Simulation summary

When a short-circuited TiN(111)/ZrO<sub>2</sub>(001)/TiN(111) capacitor with a polar Pca2_1 film and Ti-terminated electrodes (8 cation planes thick, rock-salt TiN strained to fit the film, abrupt single-domain model, polarization counted from cubic fluorite, with 1/2 O removed for each outermost cation at its top interface, polarized toward the top interface) is calculated with spin-polarized r²SCAN+rVV10 on geometries relaxed without spin (remark: not checked against measurements; includes any change in the interface's reconstruction), the energy change from the stoichiometric interface (relative to O2 at 0 K, uncorrected) is 5.47 eV per O removed.